According to ωB97M-V//ωB97X-D3(BJ), gaseous MoO(Me-amd) (name: (N,N'-dimethylacetamidinato)oxomolybdenum) (remark: the doublet is spin-contaminated, so the true gap may differ much) has a ΔE<sub>elec</sub> (doublet − quartet) of 0.40 eV.
At the transition-state theory on r²SCAN+rVV10 (no better than guessing on published processes) level, the initial uptake of trichloro(cyclopentadienyl)hafnium after the inhibitor (dimethylamino)trimethylsilane (100 Pa; a layer with a one-molecule gap in each cell wherever it stays) on clean Ru(0001) vs. amorphous HfO<sub>2</sub> with 6.7 OH/nm² (10 Pa precursor partial pressure) (remark: this method missed its lab check on sticking probabilities; first steps on ideal surfaces, not a film's selectivity; one patch of a glass that a learned potential made; this approach missed its lab check on selectivity; uptake on HfO2 is rough; uptake on Ru(0001) may be too high) shows a base-10 logarithm of the uptake rate on Ru(0001) relative to HfO<sub>2</sub> at 150 °C of 4.9 and a base-10 logarithm of the uptake rate on Ru(0001) relative to HfO<sub>2</sub> at 250 °C of 5.1.
At the rev-vdW-DF2 level, CH<sub>3</sub>I on Si-terminated Mo<sub>3</sub>Si(110) shows a smallest bond length between I of the adsorbate and Mo of the surface of 2.88 Å, a C-H bond length of the adsorbed species of 1.09 Å and a C-I bond length of the adsorbed species of 2.18 Å.
According to r2SCAN, an As dangling bond (backed by one As, one Ga and one In) with added OH near the interface of Al2O3 on As-terminated In0.5Ga0.5As(001) (0.9 Å into the In<sub>0.5</sub>Ga<sub>0.5</sub>As from its upper (001) interface with Al<sub>2</sub>O<sub>3</sub>, arsenic-terminated (interface 1)) (remark: one site in one model; the site was built around H, so may be tight; a lower structure may be missing; the passivant doesn't stay bonded at the defect; the defect moves or rebonds away from this site; not checked against measurements) has an E<sub>bind</sub> (>0 = bound) relative to free OH•, charge -1 before and after of 3.94 eV, a binding energy (positive if bound) relative to a free OH radical (Fermi level at the VBM of In0.5Ga0.5As) of 3.94 eV, a binding energy (positive if bound) relative to a free OH radical (Fermi level at mid-gap of In0.5Ga0.5As) of 3.94 eV and a binding energy (positive if bound) relative to a free OH radical (Fermi level at the CBM of In0.5Ga0.5As) of 3.94 eV.
According to ωB97M-V//ωB97X-D3(BJ), the gas-phase dissociative ionization e⁻ + SiH(vinyl) → Si(vinyl)⁺ + H + 2 e⁻ (remark: not checked against measurements) has a thermochemical threshold at 0 K of 9.82 eV.
According to rev-vdW-DF2, CH<sub>3</sub>C(C)CHC(CH<sub>3</sub>)CHO* on Ru(10-11) has a q<sub>Bader</sub>(ads) of -1.28 e, a ΔΦ upon adsorption (1 adsorbate per 0.93 nm²) of -0.88 eV and an ω<sub>max</sub> of the adsorbate (harmonic) of 3008 cm^-1.
At the HSE06 level, an O atom (bonded to 2 Si at 1.62 Å with an angle of 130°; 2.8 Å from the defect's centre; 2.4 Å into the amorphous SiO2 from the interface) at an O vacancy (charge 0; 3.8 Å into the amorphous SiO2 from the interface) in a stack of SiO2 on Si(111) (remark: one small model of the interface) shows a ground-state intrinsic atomic orbital charge q<sub>IAO</sub> of O of -0.92 e.
According to r²SCAN-D4/SMD//B3LYP-D4, the aqueous cleavage of the Si-N bond of Si(NH2)3-NHSi(NH2)3 (a cluster model of silicon nitride) by H3PO4 (3 further explicit waters, etchant at 1 mol/L, associative path) (remark: this method missed its lab check; probably overstates the barrier, as another protonated group would leave first; ωB97M-V's Si-N barriers are far below those from measured etch rates) has an overall free-energy barrier ΔG‡ (25 °C, largest climb from the reactants or any earlier minimum) of 27.0 kJ/mol and a common logarithm of the transition-state theory (TST) rate per bond per second in 1 molar etchant at 25 °C of 8.1.
At the PW6B95-D3(BJ)//ωB97X-D3(BJ) level, WOCl<sub>4</sub> + SiH<sub>2</sub>Cl<sub>2</sub> → WO(SiHCl<sub>2</sub>)Cl<sub>3</sub> + HCl (silylation, gas phase) (remark: not checked against measurements) shows a ΔH of reaction at 298 K of 60.9 kJ/mol.
At the r2SCAN level, F substituting for O in rock-salt magnesia (energetically preferred configuration in each charge state) (remark: not checked against measurements) shows a diagonal component of the isotropic elastic dipole tensor, P<sub>11</sub> = P<sub>22</sub> = P<sub>33</sub> (charge state +1, E<sub>F</sub> at VBM, positive for lattice expansion) of 2.1 eV.
At the HSE06 level, B substituting for Zr in polar orthorhombic zirconium dioxide (remark: the carriers may be the host's own; a charge may not be stable; the host's gap may be too narrow; not checked against measurements) shows a charge-state transition level (3+/2+) referenced to the VBM of 0.64 eV and a charge-state transition level (3+/2+) under the CBM of 4.89 eV.
At the HSE06 level, I_Se defect in a free-standing 2H-WSe<sub>2</sub> monolayer (remark: not checked against measurements) shows a charge-neutral formation energy, solid I and solid Se references of 2.54 eV.
At the ωB97X-D3(BJ) level, the reactant complex of the gas-phase reaction Hf(CH3O)3Cp + cyclo[OSiH2OSiH2] → Hf(OSiH2OSiH2OCH3)(CH3O)2Cp (singlet; second reactant: a molecular model of a siloxane ring of two Si; surface modeled: silica) shows a d(Si–O) for the bond formed by the reaction of 1.84 Å and a Mayer bond order of the new Si–O bond made by the reaction of 0.61.
According to HSE06 (relaxed in HSE06), nitrogen incorporated in place of oxygen in an amorphous InGaZnO<sub>4</sub> network quenched at 270 kelvin per picosecond (O site, d(O–Zn) = 2.00, 2.00 Å, d(O–In) = 2.09 Å and d(O–Ga) = 2.26 Å in the defect-free cell) (remark: a learned potential made the glass; not checked against measurements, and a related check on crystals missed; one site in one model; includes a lasting rearrangement of the glass) has an effective U of the defect of -0.10 eV.
At the scalar-relativistic PBE0 level, a pair of neutral C and Lu atoms in vacuum (lowest-energy state found, with respect to the isolated atoms) (remark: not checked against measurements) shows an interaction energy at a separation of 1.1 Å of 22.16 eV, an interaction energy at a separation of 1.2 Å of 12.40 eV, an interaction energy at a separation of 1.3 Å of 6.346 eV, an interaction energy at a separation of 1.4 Å of 2.578 eV, an interaction energy at a separation of 1.5 Å of 0.160 eV and an interaction energy at a separation of 1.6 Å of -1.356 eV.
According to LAK on r²SCAN geometries, a Ga atom (bonded to 4 O at 1.83 to 1.89 Å) in a-Ga-Zn-O (cation ratio Ga:Zn = 5:1) (quenched sample no. 2, free of defects) (remark: such values missed their lab check; a learned potential made the glass) has a nuclear quadrupole coupling constant C_Q of ⁷¹Ga of 12.1 MHz.